Simulation summary

crystal	system	functional	shortest centre–ligand Mo–O bond distance [Å]	max. central atom-ligand distance d(Mo-O) [Å]	O-Mo-O bond angle (min.) [deg]	maximum O–Mo–O valence angle [deg]
gaseous MoO(OMe)2⁻	doublet, anion of: dimethoxooxomolybdenum	ωB97X-D3(BJ)	1.693	1.950	116	122